formula, symmetry, method, calculated band-gap energy [eV]
Sr2Au3Zn2, Cmcm, r2SCAN meta-GGA, 0.0